DFT results

interface between W₅Si₃ and Si (111), with Cl segregated at the interface
functional: r²SCAN with HSE06 band edges
remark: this method failed its lab check
electron barrier: 0.31 eV
hole barrier: 0.80 eV

SrMg₂As₂ (101̄1) [P3̄m1] contacted by Mg (101̄0) [P6₃/mmc]
functional: r²SCAN+rVV10 with HSE06 band edges
remark: this method failed a lab check: a barrier's change between two metals on one substrate
electron barrier: 0.59 eV
hole barrier: 1.27 eV

Cs₂HgO₂ (110) [I4/mmm] contacted by Co₂Si (001) [Pnma]
functional: r²SCAN+rVV10 with HSE06 band edges
remark: this method failed a lab check: a barrier's change between two metals on one substrate
electron barrier: 0.59 eV
hole barrier: 2.81 eV

AgAlTe₂ (110) [I4̄2d] contacted by Cr (100) [Im3̄m]
functional: r²SCAN+rVV10 with HSE06 band edges
remark: this method failed a lab check: a barrier's change between two metals on one substrate
electron barrier: 0.84 eV
hole barrier: 1.13 eV